Computed values

HSE run on Zr₆NO [R3̄] finished: theoretical band-gap energy = 0.00 eV
HSE run on Mg-Nb-Rh compound MgNbRh₂ [Fm3̄m] finished: theoretical band-gap energy = 0.00 eV